Computed values

1. intermetallic Cu2Au3Sn (No. 12): WC (remark: doubtful: it includes the strain energy of another functional's geometry) ΔH_mix relative to Cu5Sn (C2/m) and Au5Sn (C2/m) -11.15 meV/atom